[r²SCAN] Tl3W4O12 (thallium tungsten oxide) [Im-3m, No. 229]: in-plane strain for the best simple symmetry-conserving match to (111)-oriented SrTiO3 = 0.8 %
[r²SCAN] GaNTi2 MAX phase: formation energy from the elements = -1.33 eV atom⁻¹
[r2SCAN+rVV10] Fm-3m KBr(100) on I-42d AgAlTe2(101): interfacial work of separation = 0.248 J/m2, shortest interfacial contact distance = 2.44 Å, dipole potential step across the interface = -1.49 eV
[HSE06 with spin–orbit coupling] junction between gallium arsenide and aluminum arsenide, (001) orientation, at the in-plane lattice constant of In0.3125Ga0.6875As: CBO (AlAs relative to GaAs) = 0.247 eV, VBO (GaAs relative to AlAs) = 0.597 eV, computed band gap E_g of GaAs = 0.954 eV, computed band gap E_g of AlAs = 1.80 eV; vs experiment: the interface of GaAs with AlAs: conduction band offset = 0.29 eV (AlAs's edge is the higher, 300 K), valence band offset = 0.44 eV (in size, photoemission)
[r2SCAN+rVV10] MAX-phase Ti2GaN(0001)/hexagonal aluminum nitride (0001)B, coincidence cell 3: shortest interfacial contact distance = 2.30 Å, dipole potential step across the interface = 1.41 eV
[r²SCAN] SrGa12O19 [P63/mmc]: mass per unit volume = 6.15 g/cm³, energy relative to the most stable decomposition products = -3 meV per atom, cohesive energy of the solid = 4.98 eV atom⁻¹
[r2SCAN+rVV10 with HSE06 band edges] cubic strontium titanate (110) on cubic magnesium stannide (110): VBO (SrTiO3 relative to Mg2Sn) = -3.48 eV, CBO (SrTiO3 relative to Mg2Sn) = -0.183 eV
[r2SCAN+rVV10] tetragonal Y2BiO2(001)/cubic zinc sulfide (100) (remark: this method failed a lab check: work of separation): interfacial work of separation = 2.51 J/m2
[r2SCAN+rVV10] matlockite-type barium hydride chloride (001)/cubic potassium chloride (100): interfacial work of separation = 0.439 J/m2, shortest interfacial contact distance = 2.94 Å, dipole potential step across the interface = 1.66 eV
[r2SCAN+rVV10 with HSE06 band edges] monolayer GaTe on NbSe2 (remark: this method failed a lab check: a barrier's change between two contacts, against spectra): n-type SBH = 1.65 eV, p-type SBH = 0.469 eV
[r2SCAN+rVV10 with HSE06 band edges] α-Co2Si(101)/orthorhombic bismuth indate (100) (remark: this method failed a lab check: a barrier's change between two metals on one substrate): n-type SBH = 1.78 eV, p-type SBH = 2.06 eV
[r2SCAN+rVV10] intermetallic Sc2Bi [P4/nmm, No. 129] (remark: the magnetic order is undecided): highest magnetic moment on any atom = 0.36 μ_B, μ_0M = 0.07 T, magnitude of the spin polarization at the Fermi level = 12 %, energy by which FM order is favored over the best competing order = 3 meV per magnetic atom
[r2SCAN+rVV10] hexagonal zirconium(10-10)/hexagonal gallium nitride (10-10): shortest interfacial contact distance = 2.03 Å, dipole potential step across the interface = -0.711 eV
[HSE06 with spin–orbit coupling] GaAs0.3125Sb0.6875/In0.375Al0.5625Ga0.0625As on In0.25Al0.75As(001): CBO (In0.375Al0.5625Ga0.0625As relative to GaAs0.3125Sb0.6875) = -0.0845 eV, VBO (GaAs0.3125Sb0.6875 relative to In0.375Al0.5625Ga0.0625As) = 0.993 eV, computed band gap E_g of GaAs0.3125Sb0.6875 = 0.720 eV, computed band gap E_g of In0.375Al0.5625Ga0.0625As = 1.63 eV
[r2SCAN+rVV10 with HSE06 band edges] cubic LaPt2(110)/orthorhombic AlGaN2(100) [wurtzite (11-20)] (remark: this method failed a lab check: a barrier's change between two metals on one substrate): n-type SBH = 1.93 eV, p-type SBH = 2.46 eV
[r2SCAN+rVV10] cubic hafnium nitride (100)/CsCl-type TiTc(100): interfacial work of separation = 6.25 J/m2, shortest interfacial contact distance = 2.21 Å, junction contact potential = -1.86 eV